Calculated properties

Crystal; Symmetry; Case; Functional; Calculated lowest direct bandgap [eV]
orthorhombic Sn3SO6; Cmcm, No. 63; under 2 GPa; HSE06@PBE; 2.963